{"compound": "free-standing (111) slab of monoclinic (P21/c) ZrO₂ with 6 cation layers", "system": "no surface passivation, Al incorporated on Zr sites of the uppermost cation layer, 2 per 49 Å² cell along with 1 oxygen vacancy", "method": "r2SCAN+rVV10", "remark": "not checked against measurements", "average bond-vector distortion on doping, cation layer 1 counted from the dopant side [Å]": 0.70, "average bond-vector distortion on doping, cation layer 2 counted from the dopant side [Å]": 0.14, "average bond-vector distortion on doping, cation layer 3 counted from the dopant side [Å]": 0.03, "average bond-vector distortion on doping, cation layer 4 counted from the dopant side [Å]": 0.01, "average bond-vector distortion on doping, cation layer 5 counted from the dopant side [Å]": 0.01, "average bond-vector distortion on doping, cation layer 6 counted from the dopant side [Å]": 0.00}
{"compound": "substrate-free GeO₂ film (tetragonal rutile, P42/mnm) with (110) orientation and 6 layers of cations", "system": "2x1 cell, bare film, Al-doped at 2 Ge sites with 1 O vacancy, cell area 36 Å², dopants in the 2nd cation layer", "method": "r2SCAN+rVV10", "remark": "not checked against measurements", "average bond-vector distortion on doping, cation layer 1 counted from the dopant side [Å]": 0.36, "average bond-vector distortion on doping, cation layer 2 counted from the dopant side [Å]": 0.27, "average bond-vector distortion on doping, cation layer 3 counted from the dopant side [Å]": 0.07, "average bond-vector distortion on doping, cation layer 4 counted from the dopant side [Å]": 0.03, "average bond-vector distortion on doping, cation layer 5 counted from the dopant side [Å]": 0.01, "average bond-vector distortion on doping, cation layer 6 counted from the dopant side [Å]": 0.01}
{"compound": "vacuum-separated ZrO₂ (001) slab containing 6 cation planes and constructed from the antipolar orthorhombic structure (space group Pbca)", "system": "indexing cell: 10.1 × 5.3 × 5.1 Å, surfaces: bare, defects per 53 Å² cell: 2 La_Zr and 1 V_O, dopant position: second cation layer", "method": "r2SCAN+rVV10", "remark": "not checked against measurements", "average bond-vector distortion on doping, cation layer 1 counted from the dopant side [Å]": 0.96, "average bond-vector distortion on doping, cation layer 2 counted from the dopant side [Å]": 0.96, "average bond-vector distortion on doping, cation layer 3 counted from the dopant side [Å]": 0.37, "average bond-vector distortion on doping, cation layer 4 counted from the dopant side [Å]": 0.05, "average bond-vector distortion on doping, cation layer 5 counted from the dopant side [Å]": 0.02, "average bond-vector distortion on doping, cation layer 6 counted from the dopant side [Å]": 0.01}
{"compound": "unsupported 6-cation-layer Hf₀.₅Zr₀.₅O₂ (101) slab cleaved from the tetragonal P42/nmc phase", "system": "Miller indices w.r.t. a = 3.6, b = 3.6, c = 5.2 Å, alternating Hf/Zr planes, clean, 1 V_O and 2 Sm_Hf per 45 Å², dopants in the outermost cation plane", "method": "r2SCAN+rVV10", "remark": "not checked against measurements; the doped film is only metastable", "average bond-vector distortion on doping, cation layer 1 counted from the dopant side [Å]": 0.42, "average bond-vector distortion on doping, cation layer 2 counted from the dopant side [Å]": 0.43, "average bond-vector distortion on doping, cation layer 3 counted from the dopant side [Å]": 0.10, "average bond-vector distortion on doping, cation layer 4 counted from the dopant side [Å]": 0.03, "average bond-vector distortion on doping, cation layer 5 counted from the dopant side [Å]": 0.01, "average bond-vector distortion on doping, cation layer 6 counted from the dopant side [Å]": 0.02}
{"compound": "self-standing CeO₂(111) film of 6 cationic layers derived from the bulk Fm-3m fluorite structure", "system": "p(1×2), clean surfaces, 1 Zr on Ce sites per 102 Å², dopants in the top cation layer", "method": "r2SCAN+rVV10", "remark": "not checked against measurements", "average bond-vector distortion on doping, cation layer 1 counted from the dopant side [Å]": 0.08, "average bond-vector distortion on doping, cation layer 2 counted from the dopant side [Å]": 0.03, "average bond-vector distortion on doping, cation layer 3 counted from the dopant side [Å]": 0.01, "average bond-vector distortion on doping, cation layer 4 counted from the dopant side [Å]": 0.00, "average bond-vector distortion on doping, cation layer 5 counted from the dopant side [Å]": 0.00, "average bond-vector distortion on doping, cation layer 6 counted from the dopant side [Å]": 0.00}
{"compound": "Pca2_1 ZrO₂ (001) slab in vacuum (6 cation layers)", "system": "polarization axis c, 1×2 in-plane supercell with 2 H⁺ bound to the negatively poled face and 2 OH⁻ to the positively poled face, 1 Ge replacing Zr per 53 Å² in the latter's outermost cation layer", "method": "r2SCAN+rVV10", "remark": "not checked against measurements", "mean bond-vector displacement upon doping in cation plane 1, counted from the positive polarization face [Å]": 0.15, "mean bond-vector displacement upon doping in cation plane 2, counted from the positive polarization face [Å]": 0.07, "mean bond-vector displacement upon doping in cation plane 3, counted from the positive polarization face [Å]": 0.02, "mean bond-vector displacement upon doping in cation plane 4, counted from the positive polarization face [Å]": 0.01, "mean bond-vector displacement upon doping in cation plane 5, counted from the positive polarization face [Å]": 0.00, "mean bond-vector displacement upon doping in cation plane 6, counted from the positive polarization face [Å]": 0.00}
{"compound": "free-standing (1̄11) slab of monoclinic (P21/c) HfO₂ with 6 cation layers", "system": "La-doped in the first subsurface cation layer, 2 La on Hf sites and 1 oxygen vacancy per 44 Å², unpassivated", "method": "r2SCAN+rVV10", "remark": "not checked against measurements; includes a move of the O vacancy to the surface", "average bond-vector distortion on doping, cation layer 1 counted from the dopant side [Å]": 0.79, "average bond-vector distortion on doping, cation layer 2 counted from the dopant side [Å]": 0.67, "average bond-vector distortion on doping, cation layer 3 counted from the dopant side [Å]": 0.17, "average bond-vector distortion on doping, cation layer 4 counted from the dopant side [Å]": 0.05, "average bond-vector distortion on doping, cation layer 5 counted from the dopant side [Å]": 0.02, "average bond-vector distortion on doping, cation layer 6 counted from the dopant side [Å]": 0.02}
{"compound": "a free-standing (101) film of 6 cation layers cut from tetragonal (P42/nmc) HfO2", "system": "indexed on a 3.6 × 3.6 × 5.2 Å cell, bare, doped with 1 N for O and 1 F for O per 45 Å² cell, dopants in the second cation layer", "method": "r2SCAN+rVV10", "remark": "not checked against measurements; includes the doped film's leaving its phase", "average bond-vector distortion on doping, cation layer 1 counted from the dopant side [Å]": 0.49, "average bond-vector distortion on doping, cation layer 2 counted from the dopant side [Å]": 0.50, "average bond-vector distortion on doping, cation layer 3 counted from the dopant side [Å]": 0.49, "average bond-vector distortion on doping, cation layer 4 counted from the dopant side [Å]": 0.49, "average bond-vector distortion on doping, cation layer 5 counted from the dopant side [Å]": 0.50, "average bond-vector distortion on doping, cation layer 6 counted from the dopant side [Å]": 0.50}
{"compound": "Pca2_1 Hf₀.₅Zr₀.₅O₂ (010) slab in vacuum (6 cation layers)", "system": "polar axis c, Hf and Zr in alternate planes, 2×1 cell, bare, doped with 1 La for Hf and 1 interstitial H per 53 Å² cell, dopants in the outermost cation layer", "method": "r2SCAN+rVV10", "remark": "not checked against measurements", "average bond-vector distortion on doping, cation layer 1 counted from the dopant side [Å]": 0.30, "average bond-vector distortion on doping, cation layer 2 counted from the dopant side [Å]": 0.21, "average bond-vector distortion on doping, cation layer 3 counted from the dopant side [Å]": 0.07, "average bond-vector distortion on doping, cation layer 4 counted from the dopant side [Å]": 0.02, "average bond-vector distortion on doping, cation layer 5 counted from the dopant side [Å]": 0.01, "average bond-vector distortion on doping, cation layer 6 counted from the dopant side [Å]": 0.00}
{"compound": "unsupported 6-cation-layer HfO₂ (101) slab cleaved from the tetragonal P42/nmc phase", "system": "indexing cell: 3.6 × 3.6 × 5.2 Å, surfaces: bare, defects per 45 Å² cell: 2 Y_Hf and 1 V_O, dopant position: second cation layer", "method": "r2SCAN+rVV10", "remark": "not checked against measurements; the doped film is only metastable", "average bond-vector distortion on doping, cation layer 1 counted from the dopant side [Å]": 0.52, "average bond-vector distortion on doping, cation layer 2 counted from the dopant side [Å]": 0.33, "average bond-vector distortion on doping, cation layer 3 counted from the dopant side [Å]": 0.11, "average bond-vector distortion on doping, cation layer 4 counted from the dopant side [Å]": 0.06, "average bond-vector distortion on doping, cation layer 5 counted from the dopant side [Å]": 0.03, "average bond-vector distortion on doping, cation layer 6 counted from the dopant side [Å]": 0.02}
{"compound": "Pca2_1 HfO₂ (001) slab in vacuum (6 cation layers)", "system": "polar c axis, 1 × 2 in-plane cell, 2 OH⁻/H⁺ pairs (OH⁻ added to the positive face, H⁺ to the negative face), Nb_Hf and N_O co-doping at 1 and 1 per 52 Å² cell, dopants at the positive face in its outermost cation layer", "method": "r2SCAN+rVV10", "remark": "not checked against measurements; includes a lasting rearrangement of the host", "mean bond-vector displacement upon doping in cation plane 1, counted from the positive polarization face [Å]": 0.20, "mean bond-vector displacement upon doping in cation plane 2, counted from the positive polarization face [Å]": 0.12, "mean bond-vector displacement upon doping in cation plane 3, counted from the positive polarization face [Å]": 0.08, "mean bond-vector displacement upon doping in cation plane 4, counted from the positive polarization face [Å]": 0.03, "mean bond-vector displacement upon doping in cation plane 5, counted from the positive polarization face [Å]": 0.01, "mean bond-vector displacement upon doping in cation plane 6, counted from the positive polarization face [Å]": 0.01}
{"compound": "Pca2_1 Hf₀.₅Zr₀.₅O₂ (001) slab in vacuum (6 cation layers)", "system": "polarization along c, alternating Hf and Zr planes, 1×2 surface cell, 2 × (OH⁻ on +P, H⁺ on −P), 1 Ca on Hf sites and 1 O vacancy per 53 Å² cell, dopants mid-film", "method": "r2SCAN+rVV10", "remark": "not checked against measurements", "mean bond-vector displacement upon doping in cation plane 1, counted from the positive polarization face [Å]": 0.49, "mean bond-vector displacement upon doping in cation plane 2, counted from the positive polarization face [Å]": 0.42, "mean bond-vector displacement upon doping in cation plane 3, counted from the positive polarization face [Å]": 0.26, "mean bond-vector displacement upon doping in cation plane 4, counted from the positive polarization face [Å]": 0.10, "mean bond-vector displacement upon doping in cation plane 5, counted from the positive polarization face [Å]": 0.05, "mean bond-vector displacement upon doping in cation plane 6, counted from the positive polarization face [Å]": 0.02}
{"compound": "free-standing (1̄11) slab of monoclinic (P21/c) Hf₀.₅Zr₀.₅O₂ with 6 cation layers", "system": "Hf and Zr in alternate planes, bare, doped with 1 Si for Hf per 44 Å² cell, dopants in the second cation layer", "method": "r2SCAN+rVV10", "remark": "not checked against measurements", "average bond-vector distortion on doping, cation layer 1 counted from the dopant side [Å]": 0.19, "average bond-vector distortion on doping, cation layer 2 counted from the dopant side [Å]": 0.43, "average bond-vector distortion on doping, cation layer 3 counted from the dopant side [Å]": 0.16, "average bond-vector distortion on doping, cation layer 4 counted from the dopant side [Å]": 0.06, "average bond-vector distortion on doping, cation layer 5 counted from the dopant side [Å]": 0.03, "average bond-vector distortion on doping, cation layer 6 counted from the dopant side [Å]": 0.02}
{"compound": "Pca2_1 Hf₀.₅Zr₀.₅O₂ (010) slab in vacuum (6 cation layers)", "system": "polar axis c, Hf and Zr in alternate planes, 2×1 cell, bare, doped with 2 Gd for Hf and 1 O vacancy per 53 Å² cell, dopants in the second cation layer", "method": "r2SCAN+rVV10", "remark": "not checked against measurements; includes a move of the O vacancy to the surface", "average bond-vector distortion on doping, cation layer 1 counted from the dopant side [Å]": 0.58, "average bond-vector distortion on doping, cation layer 2 counted from the dopant side [Å]": 0.68, "average bond-vector distortion on doping, cation layer 3 counted from the dopant side [Å]": 0.38, "average bond-vector distortion on doping, cation layer 4 counted from the dopant side [Å]": 0.10, "average bond-vector distortion on doping, cation layer 5 counted from the dopant side [Å]": 0.03, "average bond-vector distortion on doping, cation layer 6 counted from the dopant side [Å]": 0.01}
{"compound": "unsupported 6-cation-layer ZrO₂ (101) slab cleaved from the tetragonal P42/nmc phase", "system": "hkl for a 3.6 × 3.6 × 5.2 Å cell, adsorbate-free, 2 Zr → Gd substitution + 1 O vacancy per 45 Å² cell, Gd in cation layer 1 from the surface", "method": "r2SCAN+rVV10", "remark": "not checked against measurements", "average bond-vector distortion on doping, cation layer 1 counted from the dopant side [Å]": 0.40, "average bond-vector distortion on doping, cation layer 2 counted from the dopant side [Å]": 0.43, "average bond-vector distortion on doping, cation layer 3 counted from the dopant side [Å]": 0.11, "average bond-vector distortion on doping, cation layer 4 counted from the dopant side [Å]": 0.03, "average bond-vector distortion on doping, cation layer 5 counted from the dopant side [Å]": 0.02, "average bond-vector distortion on doping, cation layer 6 counted from the dopant side [Å]": 0.05}
{"compound": "Pca2_1 HfO₂ (111) slab in vacuum (6 cation layers)", "system": "polar axis c, with 1 × (OH⁻ added on the positive face and H⁺ added on the negative face), doped with 1 Si for Hf per 45 Å² cell, dopants in the outermost cation layer at the polarization's positive face", "method": "r2SCAN+rVV10", "remark": "not checked against measurements", "mean bond-vector displacement upon doping in cation plane 1, counted from the positive polarization face [Å]": 0.72, "mean bond-vector displacement upon doping in cation plane 2, counted from the positive polarization face [Å]": 0.19, "mean bond-vector displacement upon doping in cation plane 3, counted from the positive polarization face [Å]": 0.05, "mean bond-vector displacement upon doping in cation plane 4, counted from the positive polarization face [Å]": 0.02, "mean bond-vector displacement upon doping in cation plane 5, counted from the positive polarization face [Å]": 0.00, "mean bond-vector displacement upon doping in cation plane 6, counted from the positive polarization face [Å]": 0.00}